Computed values

[DD-PBE0 on HSE06 geometries] ordered Hf₀.₅Zr₀.₅O₂ (space group Pc), substitutional Co on the Hf site, polar orthorhombic phase, Hf and Zr in alternate (001) planes, charge -1, spin 2, about C1 symmetry, nucleus: Co with 6 O at 1.86 to 2.22 Å, part of the defect and with the most spin (remark: transition-metal guests' couplings missed their lab check; the orbital term is left out, and may be large): ⁵⁹Co isotropic hyperfine parameter a = -155 MHz, anisotropic ⁵⁹Co hyperfine parameter b (A∥ = a + 2b) = 46.2 MHz
[HSE06] rutile (TiO₂), substitutional Co on the Ti site, charge -1, spin 2, about D2h symmetry, nucleus: Co with 6 O at 1.97 to 2.01 Å, part of the defect and with the most spin (remark: transition-metal guests' couplings missed their lab check; the ground state is unsure; the orbital term is left out, and may be large): ⁵⁹Co isotropic hyperfine parameter a = -167 MHz, anisotropic ⁵⁹Co hyperfine parameter b (A∥ = a + 2b) = 47.9 MHz
[PBEsol on HSE06 geometries] tetragonal SrTiO3 (space group I4/mcm), Co on Ti's site, charge -1, spin 2, about C1 symmetry, nucleus: Co with 6 O at 1.85 to 2.03 Å, part of the defect and with the most spin (remark: transition-metal guests' couplings missed their lab check; the ground state is unsure; some of the distortion may be the host's own; the orbital term is left out, and may be large): ⁵⁹Co isotropic hyperfine parameter a = -121 MHz, anisotropic ⁵⁹Co hyperfine parameter b (A∥ = a + 2b) = 38.6 MHz